amorphous indium-zinc oxide (1:2 In:Zn), In atom (with a share of the trapped electrons; neighbours O at 2.10, 2.14 and 2.15 Å; nearest metal Zn at 2.64 Å; 2.72 Å from the defect) at interstitial H (charge -1; as a hydroxyl; nearest metals Zn at 2.2 Å, Zn at 2.4 Å, Zn at 2.5 Å, In at 2.7 Å and In at 2.7 Å) by HSE06 on r²SCAN geometries (remark: such values missed their lab check, which had only other elements; a learned potential made the glass; metals trap two of the electrons, and in HSE06 such forms are almost never as stable as charge +1; includes a lasting rearrangement of the glass) => quadrupole coupling C_Q of ¹¹⁵In -197 MHz, field-gradient asymmetry η 0.34
homogeneous gas reaction in which TaF₅ and Ga(CH₃)₃ swap ligands to yield Ta(CH₃)F₄ and Ga(CH₃)₂F by collision-limit rate theory on r²SCAN-D4//ωB97X-D3(BJ) (remark: not checked against measurements; no saddle was found, and the real rate may be far lower) => log10 of an upper bound on the rate constant in cm³ molecule⁻¹ s⁻¹ (100 °C, high-pressure limit) -13.6, log10 of an upper bound on the rate constant in cm³ molecule⁻¹ s⁻¹ (200 °C, high-pressure limit) -12.5, log10 of an upper bound on the rate constant in cm³ molecule⁻¹ s⁻¹ (300 °C, high-pressure limit) -11.7, log10 of an upper bound on the rate constant in cm³ molecule⁻¹ s⁻¹ (400 °C, high-pressure limit) -11.2
amorphous In-Zn oxide (In:Zn = 2:1), O atom (bonded to 3 In; 3.97 Å from the defect) at an O vacancy holding one H (charge +1; as H on metal; the missing O was bonded to 3 In; nearest metals In at 1.7 Å, In at 2.0 Å, In at 3.3 Å, Zn at 3.5 Å and In at 3.6 Å) by LAK on r²SCAN geometries (remark: such values missed their lab check; a learned potential made the glass; includes a lasting rearrangement of the glass) => quadrupole coupling C_Q of ¹⁷O 4.66 MHz
amorphous indium-gallium oxide (1:5 In:Ga), In atom (bonded to 6 O; 3.60 Å from the defect) at an O vacancy (charge +2; the missing O was bonded to 1 In and 2 Ga; nearest metals Ga at 2.1 Å, In at 2.3 Å, Ga at 3.1 Å, Ga at 3.5 Å and In at 3.6 Å) by LAK on r²SCAN geometries (remark: such values missed their lab check, which had only other elements; a learned potential made the glass) => quadrupole coupling C_Q of ¹¹⁵In 242 MHz
amorphous indium-gallium oxide (2:1 In:Ga), O atom (bonded to 4 In; 3.97 Å from the defect) at an O vacancy holding one H (charge +1; as H on metal; the missing O was bonded to 2 In and 1 Ga; nearest metals Ga at 1.9 Å, In at 2.1 Å, In at 2.7 Å, In at 3.3 Å and In at 3.5 Å) by DFT-r2SCAN (remark: not checked against measurements; a learned potential made the glass; without the cell's charged background, about 0.2 eV higher per unit of positive charge; with the core hole its sign may differ) => initial-state O 1s binding-energy shift (relative to its element's mean in the defect-free film) 0.44 eV, initial-state O 1s binding-energy shift (relative to the same atom without the defect) -0.02 eV
reaction CH* → C* + H* on Ni-terminated δ-Ni2Si(100) (axes b < a < c) precovered with 13.4 Si per nm², simulation cell of 1.05 nm² in the surface plane by RPBE//rev-vdW-DF2 (remark: not checked against measurements; the surface itself rearranges) => reaction energy (each species adsorbed separately) 0.54 eV
HfC [Fm3̄m], vacancy-mediated Pt diffusion, substitutional on the Hf site, paired with V_Hf by PBEsol on r²SCAN geometries (remark: the same calculation in r2SCAN missed its lab check; an upper bound) => activation energy of diffusion at a fixed vacancy concentration 3.51 eV
rutile GeO2 [P42/mnm], Cd on Ge's site, net spin 1 μB at charge -1 and 0 μB at charge -2 by r²SCAN + one-dimensional multiphonon theory with HSE06 coupling (remark: other routes probably dominate; such values missed their lab check badly, and real capture can be far faster) => direct multiphonon capture cross-section at 300 K (electron capture at charge -1) 1.2e-24 cm²
the aqueous cleavage of the Si-Si bond of Si(SiH3)2(OH)-SiH3 (a cluster model of silicon) by OH⁻, 4 further explicit waters, etchant at 1 mol/L, associative path by ωB97M-V/SMD//B3LYP-D4 (remark: this method missed its lab check) => electronic energy of the product complex relative to the separated reactants -157.2 kJ/mol
elementary step Al(CH₃)₂Cl* → Al(CH₃)₂* + Cl* on NiAl(110) (Al/Ni termination, Ni precoverage 22.4 nm⁻²), simulation cell of 0.94 nm² in the surface plane by optB88-vdW//rev-vdW-DF2 (remark: the same calculation in rev-vdW-DF2 missed its lab check on clean surfaces' barriers; the surface itself rearranges; the layer rearranges into a higher form than its reference, and a lower one may exist) => energy of the transition state relative to the gas-phase reactant -1.98 eV, energy of the transition state less that on the clean surface, both relative to the gas -1.03 eV
interstitial H in amorphous Sn-Zn oxide (Sn:Zn = 2:1), mean over sites, Fermi level at the conduction band minimum, against ½H2 by HISS (remark: a learned potential made the glass; not checked against measurements; some of its traps are shallow in r2SCAN, and may ionise in a larger cell) => formation energy (charge -1) 0.18 eV
O-site Cl dopant in amorphous InGaZnO (In/Ga/Zn = 3/2/1), averaged over sites by DD-PBE0 (remark: a learned potential made the glass; not checked against measurements; some of the neutral vacancies are shallow in r2SCAN, and may ionise in a larger cell) => Fermi level, counted upwards from the conduction band minimum, at which the ion takes two electrons and parts into a neutral O vacancy and a distant ion (charge +1) 0.34 eV